{"compound": "Hf₂S (dihafnium sulfide)", "space_group": "P6₃/mmc, no. 194", "system": "+2.4% strain along [112̄0], no Poisson relaxation", "method": "hybrid DFT (HSE06)", "frequency of the lowest Γ-point optical mode (negative values denote imaginary frequencies) [cm⁻¹]": 78.47}
{"compound": "SrIn2P2", "space_group": "R-3m", "method": "optB88-vdW", "E_f [eV/atom]": -0.67}
{"compound": "ScHf₄Cu", "space_group": "P4/mmm, no. 123", "method": "DFT (PBEsol)", "E_f [eV/atom]": -0.04}
{"compound": "TiSi₃C₄", "space_group": "P3m1, no. 156", "method": "DFT (PBEsol)", "frequency of the lowest Γ-point optical mode (negative values denote imaginary frequencies) [cm⁻¹]": 106.5, "average high-frequency dielectric constant": 10.22, "κ_l,avg (300 K) [W/m·K]": 131.7, "lattice thermal conductivity perpendicular to the c axis at 300 K [W/m·K]": 172.1, "phonon thermal conductivity along the c-axis at 300 K [W/m·K]": 51.03, "κ_l,avg (300 K, no isotope scattering) [W/m·K]": 149.1}
{"compound": "Mg₃Y₃Zn₂Al", "space_group": "P6̄2m, no. 189", "method": "DFT (PBEsol)", "average DOS within approximately ±0.2 eV of the Fermi level [states/eV per atom]": 0.597}
{"compound": "Zn₅STe₄", "space_group": "I4̄, no. 82", "method": "SG4", "calculated minimum direct band gap [eV]": 1.348}
{"compound": "HfMn₂Pt₉", "space_group": "P3̄m1, no. 164", "method": "DFT (r2SCAN)", "remark": "without LO-TO splitting", "highest phonon wavenumber at q = 0 (without LO–TO splitting) [cm⁻¹]": 204}
{"compound": "BeZn3S2Se2", "space_group": "Cmm2", "method": "DFT (r2SCAN)", "m_e* [m0]": 0.22}
{"compound": "Cu₂InScSe₃S", "space_group": "P1, no. 1", "method": "PET-MAD-S 1.6 (machine-learned potential)", "E_f [eV/atom]": -0.89}
{"compound": "AuAlI₄", "space_group": "I4̄, no. 82", "method": "DFT (LDA)", "E_f [eV/atom]": -0.75}
{"compound": "cuprite dicopper oxide", "system": "shear strain of +4.5% between the [110] and [001] directions", "method": "SOGGA", "calculated minimum direct band gap [eV]": 0.503, "observed": "unstrained Cu2O (Pn-3m): band gap = 2.2 eV (direct)"}
{"compound": "Hf2SnS5Te", "space_group": "P1", "method": "optB86b-vdW", "calculated minimum direct band gap [eV]": 0.781}